DFT results

vdW-DF3-opt2 run on Sr4ScSbS4 in I4/m, #87 finished: formation energy = -1.93 eV per atom